Simulation summary

Ti3Mn2Fe [P4/mmm] by PBEsol+SOC -> DOS within ~0.4 eV of EF 0.915 states/eV per atom, largest single-site spin moment (m_max) 0.698 μ_B, magnitude of the largest atomic orbital magnetic moment 0.012 μ_B
Hf2Pt2ZnHg [P-1] by r2SCAN+SOC -> DOS within ~0.4 eV of EF 0.363 states/eV per atom
Ti3CuN2 [P63/mmc], on the lattice of Ti3ZnN2 by HISS -> DOS within ~0.4 eV of EF 0.412 states/eV per atom
TaV5Se4 [Cmmm] by r2SCAN+rVV10 -> DOS within ~0.4 eV of EF 0.804 states/eV per atom, max. Γ phonon freq. (computed cell) 328.4 cm-1, enthalpy of mixing ΔH_mix from the I4/mmm end members Ta3Se2 and V3Se2 14.30 meV per atom
Pd5Ge7 [I4mm] by vdW-DF -> DOS within ~0.4 eV of EF 0.387 states/eV per atom
ordered Sn2Se1.5S1.5 [P2/m] by r2SCAN -> DOS within ~0.4 eV of EF 0.359 states/eV per atom
TiAg2 [P6/mmm] by MS1 -> DOS within ~0.4 eV of EF 0.749 states/eV per atom
Mn3AuN [P-4m2] by AM05 -> DOS within ~0.4 eV of EF 0.898 states/eV per atom, largest single-site spin moment (m_max) 2.884 μ_B
La3Bi6SbAs2 [C2/m], +1% biaxial strain in the (010) plane, other dimensions held by LDA -> DOS within ~0.4 eV of EF 0.568 states/eV per atom
Cr3Si-type Nb3Si by r2SCAN+D3(BJ)-ATM+SOC -> DOS within ~0.4 eV of EF 1.029 states/eV per atom
ordered Ba0.5Sr0.25Ca0.25 [Imm2] by SOGGA -> DOS within ~0.4 eV of EF 1.401 states/eV per atom
Pt4InGa3Ge4 [P-43m] by r2SCAN -> DOS within ~0.4 eV of EF 0.299 states/eV per atom
Ir2PdZn3 [P4/mmm] by HSE06 -> DOS within ~0.4 eV of EF 0.316 states/eV per atom
Zr2Fe2Al [C2/m] by OFR2 -> DOS within ~0.4 eV of EF 0.837 states/eV per atom
ordered ZrMoAl0.75Ga0.25 [Amm2], +2.4% biaxial strain in the (001) plane by mBEEF -> DOS within ~0.4 eV of EF 0.538 states/eV per atom, mean in-plane normal stress in the tension-positive convention 6.812 GPa
Ti8ZnPt3 [C2/m] by PBEsol -> DOS within ~0.4 eV of EF 0.772 states/eV per atom, G_VRH 72.93 GPa, E_VRH 190.4 GPa, max. Γ phonon freq. (computed cell) 328.5 cm-1, enthalpy of mixing ΔH_mix from the I4/mmm end members Ti2Pt and Ti2Zn 0.471 meV per atom, ν_VRH 0.306